Computed values

Nb3N2 (R-3c) by r²SCAN+rVV10, for its lowest face => surface energy 2.54 J m⁻², work function 4.02 eV
trigonal Cu₂Mg₁₁S₁₂ (P3̄m1) by r²SCAN, for its lowest face => surface energy 0.71 J m⁻², surface IP 3.71 eV